When Tl2FePdF6 (P4/mmm) is calculated with r2SCAN+U, the net magnetic moment μ is 0.00 Bohr magnetons per atom.
When GeS2 (P42/nmc) is calculated with rev-vdW-DF2, the formation energy per atom is -0.32 eV per atom. In the lab, GeS2 (phase not stated) shows a formation enthalpy of -125.4 kJ/mol (298 K).
When La2MgRuO6 (P21/c) is calculated with r²SCAN, the cell volume per atom is 12.3 Å³ per atom.
We ran r²SCAN on BaSn₂P₂ (R3̄m) and found that its crystal density is 5.20 g cm⁻³, its decomposition energy (negative if stable) is 25 meV per atom and its E_coh per atom is 3.65 eV per atom.
We ran PBE on Na₂CO₃ (P6₃/mcm) and found that its formation energy per atom is -1.72 eV per atom. Experimentally, Na2CO3 (C2/m) has a formation enthalpy of -1130.7 kJ/mol (298.15 K).
When KLiPbO₂ (Cm) is calculated with HSE06+D3, the formation energy per atom is -1.43 eV per atom.
When Tl₃Fe₃O₃(AsO₄)₂ (C2) is calculated with r²SCAN, the crystal density is 5.85 g cm⁻³, the decomposition energy (negative if stable) is 53 meV per atom and the E_coh per atom is 4.37 eV per atom.
We ran HSE06 on TlSbSe2 (P21/m) and found that its calculated direct band gap is 1.23 eV and its calculated E_gap with SO coupling is 0.95 eV. Measurements on TlSbSe2 (monoclinic, P21) find a band gap of 0.82 eV (single crystal).
When MgTiF₆ (R3̄) is calculated with r²SCAN, the crystal density is 2.93 g cm⁻³, the decomposition energy (negative if stable) is -63 meV per atom and the E_coh per atom is 5.22 eV per atom.
We ran r²SCAN on MgGe(BO₃)₂ (R3̄) and found that its crystal density is 4.10 g cm⁻³, its decomposition energy (negative if stable) is -3 meV per atom and its E_coh per atom is 5.98 eV per atom.
We ran r²SCAN on PtIrF8 (P2) and found that its crystal density is 6.91 g cm⁻³, its decomposition energy (negative if stable) is 20 meV per atom and its E_coh per atom is 3.47 eV per atom.
When Sr2FeAlO6 (Fm-3m) is calculated with r2SCAN+U, the net magnetic moment μ is 0.00 Bohr magnetons per atom.
When BaFeN (P4/nmm) is calculated with r2SCAN+rVV10, the formation energy per atom is -0.27 eV per atom.
When PdGeF8 (C2/c) (species: F2) is calculated with PBE, the F₂ release energy is 1.78 eV per molecule and the first-step weight loss due to F₂ release is 5.7 %.
When Na₂AgZrO₄ (C2/m) is calculated with r²SCAN (remark: the magnetic order is undecided), the net magnetic moment μ is 0.12 Bohr magnetons per atom.
We ran r²SCAN on orthorhombic NaClO₄ (Cmcm) and found that its calculated direct band gap is 6.97 eV.
When BiB₃O₆ (C2) is calculated with r2SCAN+rVV10, the crystal density is 5.19 g cm⁻³, the decomposition energy (negative if stable) is 37 meV per atom and the E_coh per atom is 6.19 eV per atom. Experimentally, BiB3O6 (C2) has a density of 4.9 g/cm³.
We ran r2SCAN+rVV10 on Gd2SnBr2 (P-3m1) and found that its net magnetic moment μ is 0.00 Bohr magnetons per atom.
We ran r²SCAN on Re₃B (C2/m) and found that its formation energy per atom is -0.23 eV per atom.
When CaGaSiH (P3m1) is calculated with r2SCAN+rVV10, the crystal density is 3.43 g cm⁻³, the decomposition energy (negative if stable) is 14 meV per atom and the E_coh per atom is 3.58 eV per atom.
When W2Os3Be (P63/mmc) is calculated with r²SCAN, the formation energy per atom is 0.16 eV per atom.
When LiV₂F₆ (R3) is calculated with r2SCAN+U, the crystal density is 3.53 g cm⁻³ and the decomposition energy (negative if stable) is 39 meV per atom.
We ran r²SCAN on CaScNi3Si4 (Amm2) and found that its crystal density is 4.61 g cm⁻³, its decomposition energy (negative if stable) is 20 meV per atom, its E_coh per atom is 5.00 eV per atom and its density of states at the Fermi energy is 0.42 per eV per atom.
When CdSe (P4/nmm) is calculated with HSEsol, the calculated direct band gap is 1.65 eV and the crystal density is 6.39 g cm⁻³. In the lab, CdSe (P63mc) shows a density of 5.74 g/cm³ (300 K). In the lab, CdSe (α, P63mc) shows a band gap of 1.74 eV (298 K).
When MnF₂ (P3̄1m) is calculated with r2SCAN+U+rVV10, the maximum atomic magnetic moment μ_max is 4.29 μ_B, the J_s is 0.51 T and the FM stabilisation energy against the most favourable competing order is -22 meV per magnetic atom. In the lab, MnF2 (rutile, P42/mnm) shows an ordered moment of 5 μB (for Mn).
When ordered AuI₀.₅Br₀.₅ (C2/m) is calculated with r2SCAN+rVV10, the formation energy per atom is -0.05 eV per atom.
We ran rev-vdW-DF2 on TiCl₃ (P1̄) (remark: the magnetic order is undecided) and found that its maximum atomic magnetic moment μ_max is 0.72 μ_B, its J_s is 0.00 T and its FM stabilisation energy against the most favourable competing order is 0.0 meV per magnetic atom.
When PbF₂ (Fm3̄m) is calculated with r²SCAN, the shear modulus is 25 GPa and the modulus of elasticity in tension is 67 GPa. In the lab, it shows a shear modulus of 22.7 GPa (β) and a Young's modulus of 60.6 GPa (β).
When LiAlC (Pnma) is calculated with r2SCAN+rVV10, the net magnetic moment μ is 0.00 Bohr magnetons per atom.
We ran the learned potential PET-OMATPES, at its own relaxed structure and not DFT's on TiNiBe (P6̄2m) and found that its volume after relaxation with a machine learning potential is 11.76 Å³ per atom, its MLIP formation energy (MLIP-relaxed structures) is -0.331 eV per atom and its ML-potential decomposition energy (negative if stable, all structures relaxed with the same potential) is 77 meV per atom.
When SnGe₅Te₃ (P3m1) is calculated with r2SCAN+rVV10, the net magnetic moment μ is 0.00 Bohr magnetons per atom.
We ran r2SCAN fit to orders on Li₃Cr₃V₂S₈ (P3̄m1) (transition: Curie) and found that its Weiss constant from a fit to ordered spin states is -293 K.